First-principles data

r2SCAN meta-GGA predicts that La2CdZnAs2O2 [P-4m2] has a cell parameter a of 4.164 angstrom and a c-axis lattice parameter of 9.215 angstrom.
HSE06 hybrid DFT predicts that Al2PSb [I-42d] has a cell parameter a of 5.822 angstrom, a c-axis lattice parameter of 11.55 angstrom, a crystal density of 3.505 g/cm^3, a mean nearest-neighbour (NN) spacing of 2.458 angstrom and a shortest interatomic contact of 2.394 angstrom.
HSE06 hybrid DFT predicts that P substituting for O (site 2 of 3) in Cs3HSe2O8 [C2/m] (3.12% P) has a cell parameter a of 11.24 angstrom, a unit-cell edge length b of 6.379 angstrom, a c-axis lattice parameter of 8.921 angstrom, an average distance from the dopant atom to the nearest neighboring atom of 1.434 angstrom and an atomic volume change ΔΩ/Ω0 of 1.084 %.
r2SCAN meta-GGA gives Ni_Co in CoSi4 [P3121] (sublattice concentration 1/6) a cell parameter a of 5.722 angstrom, a c-axis lattice parameter of 7.244 angstrom, an average distance from the dopant site to its 8 nearest neighbors of 2.374 angstrom and an atomic volume change ΔΩ/Ω0 of 0.434 %.
r2SCAN meta-GGA gives B_C in V4ZnGeC2 [P-6m2] (sublattice concentration 1/8) a cell parameter a of 2.956 angstrom, a c-axis lattice parameter of 12.55 angstrom, an average distance from the dopant site to its 6 nearest neighbors of 2.053 angstrom and an atomic volume change ΔΩ/Ω0 of 0.534 %.
r2SCAN meta-GGA predicts that Hf_Sc (site 2 of 3) in Sc6ZnSnN8 [P-42m] (sublattice concentration 1/12) has a cell parameter a of 4.892 angstrom, a c-axis lattice parameter of 9.662 angstrom, an average distance from the dopant site to its 4 nearest neighbors of 2.059 angstrom and an atomic volume change ΔΩ/Ω0 of 0.737 %.
r2SCAN meta-GGA gives In3S4 [I41/amd] (remark: doubtful: the k-mesh, or the interpolation on it, may be too coarse) a cell parameter a of 7.834 angstrom and a c-axis lattice parameter of 10.98 angstrom.
HSE06 hybrid DFT predicts that Se substituting for O (site 1 of 2) in MgY2HfO6 [R3] (1 in 24) has a cell parameter a of 5.591 angstrom, a c-axis lattice parameter of 14.69 angstrom, an average distance from the dopant site to its 4 nearest neighbors of 2.589 angstrom and an atomic volume change ΔΩ/Ω0 of 4.430 %.
DFT (PBEsol) predicts that Ce_Ca in α-CaF2 (sublattice concentration 1/8) has a cell parameter a of 5.490 angstrom, an average distance from the dopant site to its 8 nearest neighbors of 2.438 angstrom and an atomic volume change ΔΩ/Ω0 of 3.618 %.
DFT (PBEsol) gives a slab model of the (0001) surface of Au2Ag3 (≈12-Å-thick layer, film plane {111} in the underlying cubic frame) a cell parameter a of 2.879 angstrom, a mean nearest-neighbour (NN) spacing of 2.865 angstrom and a vertical distance between the top and bottom atoms of 9.342 angstrom.
r2SCAN meta-GGA gives Al substituting for Ge (site 8 of 11) in Ge11Si5 [R3m] (9.09% Al) a cell parameter a of 3.954 angstrom, a c-axis lattice parameter of 78.25 angstrom, an average distance from the dopant site to its 4 nearest neighbors of 2.475 angstrom and an atomic volume change ΔΩ/Ω0 of 0.992 %.
DFT (PBEsol) gives Gd substituting for La in LaCO [C2/m] (1 in 8) a cell parameter a of 6.975 angstrom, a unit-cell edge length b of 3.939 angstrom, a c-axis lattice parameter of 7.222 angstrom, an average distance from the dopant site to its 4 nearest neighbors of 2.316 angstrom and an atomic volume change ΔΩ/Ω0 of -1.856 %.
r2SCAN meta-GGA gives Cd substituting for Cu in Hf6PdCu [C2/m] (1 in 4) a cell parameter a of 6.325 angstrom, a unit-cell edge length b of 6.323 angstrom, a c-axis lattice parameter of 8.606 angstrom, an average distance from the dopant site to its 12 nearest neighbors of 3.012 angstrom and an atomic volume change ΔΩ/Ω0 of 1.321 %.
r2SCAN meta-GGA predicts that Ag_Pb in a sheet of PbI2 (sublattice concentration 1/12) has a cell parameter a of 4.594 angstrom, a vertical distance between the top and bottom atoms of 3.758 angstrom, an average distance from the dopant site to its 6 nearest neighbors of 3.005 angstrom and a relative change in area per atom of -1.393 %.
r2SCAN meta-GGA predicts that ScInGa2N4 [R-3m] has a cell parameter a of 3.130 angstrom and a c-axis lattice parameter of 30.36 angstrom.
r2SCAN meta-GGA predicts that Ag3In [C2/m] has a cell parameter a of 5.909 angstrom, a unit-cell edge length b of 5.913 angstrom and a c-axis lattice parameter of 8.892 angstrom.